compound	space group	functional	remark	result
trigonal AlFe3Mg7Ag7O3F27	P3	r²SCAN+U	the magnetic order is undecided	largest atomic moment 3.86 μB; magnetisation 0.10 T; lead of parallel spins over the best other order -222 meV per magnetic atom
SrSc3As3	P21/m	r2SCAN	the magnetic order is undecided	largest atomic moment 0.09 μB; magnetisation 0.06 T; size of the spin polarisation at Fermi level 23 %